Task: estimate the r²SCAN+rVV10 result for the ligand transfer F* + AlCl(CH3)2 → Cl* + AlF(CH3)2, which hands Cl to a top Hf atom (originally bonded to 5 F and 3 O; already with 1 Cl in place of as many F) on fluorinated (1̄11) surface of monoclinic HfO₂ with 18.3 F atoms per nm² (1.31 nm² cell) (remark: the ligand ends on another atom; the starting surface has a lower form; the surface is metastable, as it has a lower form).
Answer: Cl-Hf distance in the product between the atoms that were meant to bond 4.20 Å

Q: What does r²SCAN-D4//ωB97X-D3(BJ) give for the gas-phase dissociative ionization e⁻ + AlMeF2 → AlF2 + CH3⁺ + 2 e⁻ (remark: not checked against measurements)?
A: The minimum energy thermochemically required for the reaction at 0 K is 13.50 eV.

Q: What does rev-vdW-DF2 give for Al(hfac)(CH3)2 adsorbed on Rh(211) (hfac: hexafluoroacetylacetonate) (remark: some starts fell apart, so it may be short-lived)?
A: The ΔZPE_ads is -0.1 eV, the q_ads (Bader) is 0.08 e, the work-function difference between the surface with and without the adsorbate, one adsorbate per 1.78 nm² is 0.02 eV and the top harmonic vibrational frequency of the adsorbed species is 3039 cm^-1.

Task: estimate the transition-state theory on r²SCAN+rVV10 (no better than guessing on published processes) result for the initial uptake of tetrakis(dimethylamido)hafnium after the inhibitor thiophene (100 Pa; a layer with a one-molecule gap in each cell wherever it stays) on clean Ru(0001) surface versus an a-HfO₂ surface with 6.7 OH groups per nm² (precursor at 10 Pa) (remark: this method missed its lab check on sticking probabilities; first steps on ideal surfaces, not a film's selectivity; one patch of a glass that a learned potential made; this approach missed its lab check on selectivity; uptake on Ru(0001) may be too high).
Answer: log10 of the uptake rate ratio of Ru(0001) to HfO₂ at 150 °C 0.0, log10 of the uptake rate ratio of Ru(0001) to HfO₂ at 250 °C 0.0 and log10 of the uptake rate ratio of Ru(0001) to HfO₂ at 350 °C -0.2